{"formula": "gallium(III) arsenide (GaAs)", "case": "Se on the As site adjacent to a Ga monovacancy (Se_As–V_Ga), charge -1, spin 1/2, about Cs symmetry, nucleus: As with 3 Ga at 2.43 to 2.47 Å, with the most spin, mean of 2 alike", "xc": "DD-PBE0 on HSE06 geometries", "remark": "probably depends on the cell's size; the isotropic part lacks core polarization", "isotropic part of the ⁷⁵As hyperfine interaction [MHz]": 310, "axial component T of the As-75 hyperfine tensor (A∥ = a_iso + 2T) [MHz]": 75.1}